Calculated properties

At the r2SCAN+rVV10 level, the etch step CH3F(g) → CH3 (on 1 O) + F (on 2 Zn) (CH3F breaking its C-F bond) on bare wurtzite ZnO(10-10) (1.34 nm² cell) shows a fluorine–carbon separation in the transition state for the bond that breaks of 2.04 angstrom and a transition-state imaginary frequency ν‡ (lower limit) of 537 cm-1.
According to r2SCAN+rVV10, the etch step COF2(g) → COF (on 1 O and 1 Ti) + F (on 1 Ti) (COF2 breaking its C-F bond) on bare (101) surface of anatase TiO<sub>2</sub> (1.16 nm² cell) (remark: the saddle covers only a later part of the step) has a fluorine–carbon separation in the transition state for the bond that breaks of 1.54 angstrom.
At the r2SCAN+rVV10 level, the etch step CH2F2(g) → CH2F (on 1 O) + F (on 1 Al) (CH2F2 breaking its C-F bond) on α-Al<sub>2</sub>O<sub>3</sub> (0001) surface without adsorbates (1.37 nm² cell) shows a fluorine–carbon separation in the transition state for the bond that breaks of 2.07 angstrom and a transition-state imaginary frequency ν‡ (lower limit) of 204 cm-1.
According to r2SCAN+rVV10, the etch step CH2F2(g) → CH2 (on 1 N) + 2 F (each on 1 Al) (CH2F2 breaking its C-F bond) on bare AlN(10-10) (0.93 nm² cell) has a fluorine–carbon separation in the transition state for the bond that breaks of 1.99 angstrom and a transition-state imaginary frequency ν‡ (lower limit) of 216 cm-1.
At the r2SCAN+rVV10 level, the etch step CH2F2(g) → CH2F (on 1 N) + F (on 1 Ga) (CH2F2 breaking its C-F bond) on bare GaN(10-10) slab (0.99 nm² cell) shows a fluorine–carbon separation in the transition state for the bond that breaks of 2.11 angstrom and a transition-state imaginary frequency ν‡ (lower limit) of 360 cm-1.